DFT results

bare monoclinic HfO2(001), Si atom (bonded to 3 H and N; one of 2 alike) of intact adsorbed trisilylamine, coverage 0.95 per nm²
functional: PBEsol ΔSCF on r2SCAN+rVV10 geometries
remark: not checked against measurements; the surface is metastable, as it has a lower form; at best metastable, as a reacted form is lower; a bond of the surface opens
core-level Si 2p3/2 binding-energy shift (relative to Si bonded to 3 H and N in gaseous SiH3(NSi2H6)): -0.57 eV